crystal & system & functional & remark & result \\
\hline
an As vacancy near the interface of Al2O3 on Ga-terminated GaAs(001) & 1.7 Å into the GaAs from interface 1, the upper cation-terminated (001) face of GaAs against Al2O3, at a site bonded to 4 Ga & TASK & one site in one model; one charge is only metastable; the defect moves or rebonds away from this site; includes a wider rearrangement of the stack; a lower state of another sort isn't counted; not converged with the cell's size; the same calculation in HSE06 missed its lab check & Fermi level position above the GaAs VBM where the stable charge state changes between +2 and +1 -0.29 eV \\
H_i near the interface of In0.5Ga0.5P grown pseudomorphically on GaAs(001) & depth 4.2 Å in GaAs from interface 1, 1 As + 1 Ga neighbours for q = +1, 1 Ga for q = -1 & HSE06 & one site in one model; a metastable level; its depth differs with its charge; this method missed its lab check & Fermi level position above the GaAs VBM where the stable charge state changes between 0 and -1 0.41 eV; trap level (0/-1) below EC of GaAs 0.84 eV; Fermi level position above the In0.5Ga0.5P VBM where the stable charge state changes between 0 and -1 0.76 eV; trap level (0/-1) below EC of In0.5Ga0.5P 1.00 eV \\
As-vacancy defect close to the HfO2-on-GaAs(001) interface (GaAs termination: Ga) & interface 1, upper (001) surface of GaAs, cation-terminated, adjoining HfO2: site 1.8 Å within GaAs, bonded to 4 Ga & HISS & one site in one model; the defect moves or rebonds away from this site; not converged with the cell's size; the same calculation in HSE06 missed its lab check & Fermi level position above the GaAs VBM where the stable charge state changes between -1 and -3 1.21 eV \\